Computed values

anorpiment (As2S3); mTASK; directionally averaged hole effective mass (harmonic mean): 1.292 m0; median optical transition energy: 6.672 eV
BaAl2ZrO6 (R-3); revTPSS (remark: doubtful); directionally averaged hole effective mass (harmonic mean): 2.189 m0
NaBaLaBr6 (P3); HSE06 hybrid DFT (remark: doubtful); directionally averaged hole effective mass (harmonic mean): 0.881 m0
MgMoN2 (P63/mmc), +0.5% uniaxial strain along [11-20]; DFT (PBEsol); directionally averaged hole effective mass (harmonic mean): 0.409 m0; strain energy: 0.313 meV/atom; uniaxial stress σ (positive in tension): 2.493 GPa
Pb3STe2 (P3m1); DFT (PBEsol); directionally averaged hole effective mass (harmonic mean): 0.362 m0
ZrTi2GeO8 (Cm), at 2.5 gigapascals; r2SCAN meta-GGA (remark: doubtful); directionally averaged hole effective mass (harmonic mean): 4.855 m0
3R-AgAlO2, uniaxial strain ∥ [11-20]: +1.5%; WC (remark: doubtful); directionally averaged hole effective mass (harmonic mean): 1.208 m0
Bi3SbS3 (P21/m), ε_biax = +2% in the (100) plane; DFT (PBEsol); directionally averaged hole effective mass (harmonic mean): 0.141 m0; strain energy: 4.967 meV/atom; avg. in-plane stress (+ = tension): 1.346 GPa
Cd3Be2STe4 (Cm); r2SCAN meta-GGA (remark: doubtful); directionally averaged hole effective mass (harmonic mean): 0.324 m0
Mo3WTe8 (Imm2), uniaxial strain ∥ [100]: -0.8%; DFT-LDA; directionally averaged hole effective mass (harmonic mean): 1.412 m0; strain energy: 0.667 meV/atom; uniaxial stress σ (positive in tension): -1.103 GPa
HfZr2SiO8 (Pmmn); r2SCAN meta-GGA; directionally averaged hole effective mass (harmonic mean): 2.241 m0; median optical transition energy: 9.382 eV
Ga2STe2 (Imm2); OFR2; directionally averaged hole effective mass (harmonic mean): 0.414 m0
GaAl4BP6 (Cm), uniaxial strain ∥ [010]: +2%; DFT (PBEsol); directionally averaged hole effective mass (harmonic mean): 0.389 m0; strain energy: 3.022 meV/atom; uniaxial stress σ (positive in tension): 2.574 GPa
KAlSe2 (I4/mcm), ε_biax = +2.4% in the (001) plane; r2SCAN meta-GGA; directionally averaged hole effective mass (harmonic mean): 1.314 m0; median optical transition energy: 6.637 eV; strain energy: 4.944 meV/atom; avg. in-plane stress (+ = tension): 1.243 GPa
Mg8TiSi3Se16 (Pm); DFT (PBEsol); directionally averaged hole effective mass (harmonic mean): 0.734 m0
Au4TeSeS6 (P1); DFT-LDA (remark: doubtful); directionally averaged hole effective mass (harmonic mean): 1.097 m0
CsSn2Br5 (I4/mcm), +3% strain along the [110] axis, no transverse cell relaxation; r2SCAN meta-GGA (remark: doubtful); directionally averaged hole effective mass (harmonic mean): 2.050 m0
HfPtO4 (C2/m); rev-vdW-DF2; directionally averaged hole effective mass (harmonic mean): 1.701 m0; energy per atom referenced to the I41md structure: 163.4 meV/atom
KMnBiCl6 (P312); DFT (PBEsol) (remark: doubtful); directionally averaged hole effective mass (harmonic mean): 3.649 m0
Cs3KAg2As2 (Pm); DFT (PBEsol); directionally averaged hole effective mass (harmonic mean): 1.665 m0; GH: 7.76 GPa; E_VRH: 20.49 GPa; Poisson's ratio (Voigt–Reuss–Hill average): 0.320; longitudinal sound speed in the polycrystalline material: 2.436 km/s
LiTiRhSn (F-43m), on the lattice of LiZrRhSn; r2SCAN meta-GGA; directionally averaged hole effective mass (harmonic mean): 0.918 m0; GH: 47.16 GPa; E_VRH: 120.6 GPa; c11: 133.0 GPa; c12: 69.56 GPa
Sc4AlSiNO8 (P21/c); BLYP (remark: doubtful); directionally averaged hole effective mass (harmonic mean): 3.723 m0
C10H24Cu2N4O8 (P-1), at 0.5 gigapascals; SCAN+rVV10 (remark: not the ground state; doubtful); directionally averaged hole effective mass (harmonic mean): 3.075 m0
Ba2HgP2 (Cmc21); DFT (PBEsol); directionally averaged hole effective mass (harmonic mean): 0.280 m0
NaAgC2 (P42/mmc); r2SCAN meta-GGA; directionally averaged hole effective mass (harmonic mean): 1.436 m0
Al3Sc2In2N7 (I4/mmm); r2SCAN meta-GGA; directionally averaged hole effective mass (harmonic mean): 0.556 m0
HP1-SiS2, uniaxial strain ∥ [001]: -1.2%; rev-vdW-DF2; directionally averaged hole effective mass (harmonic mean): 1.331 m0; strain energy: 0.547 meV/atom; uniaxial stress σ (positive in tension): -0.608 GPa
cubic CaSiO3 perovskite (Pm-3m), -0.75% biaxial strain in the (001) plane; DFT-LDA; directionally averaged hole effective mass (harmonic mean): 0.878 m0
ZnAl2Se4 (R-3m), ε_biax = +3% in the (0001) plane; r²SCAN+D4; directionally averaged hole effective mass (harmonic mean): 0.781 m0
Cu3TaS3Te (R3m); SCAN+rVV10; directionally averaged hole effective mass (harmonic mean): 0.638 m0
Hg2Cd4S3Se3 (P3m1), on the lattice of Hg2Zn4S3Se3; TASK; directionally averaged hole effective mass (harmonic mean): 0.315 m0
RbKLiAs (P21/m); SOGGA (remark: doubtful); directionally averaged hole effective mass (harmonic mean): 3.386 m0